DFT results

1. Au5Sn (R32), Cu substituting for Au (next to 9 Au and 3 Sn), 5% Cu: revTPSS (remark: doubtful) density of states within about 0.4 eV of the Fermi level 0.255 states/eV per atom
2. HfGe2Si3N8 (C2), neutral vacancy on the Ge sublattice, 28-site supercell, all Δμ = 0 relative to the elemental phases: PET-OMat-S (machine-learned potential) formation energy 5.05 eV
3. Cd3SSe2 (P-3m1): LDA (remark: doubtful) density of states within about 0.4 eV of the Fermi level 0.173 states/eV per atom
4. rhombohedral germanium selenide, ultrathin sheet, 2-layer: rev-vdW-DF2 cleavage energy 0.73 J/m2